First-principles data

r²SCAN gives WC-type HfN (remark: doubtful: it includes the strain energy of another functional's geometry) a relative energy vs. the P63/mmc polymorph of 389.1 meV/atom. rev-vdW-DF2 gives w-BN a relative energy vs. the P63/mmc polymorph of 11.60 meV/atom.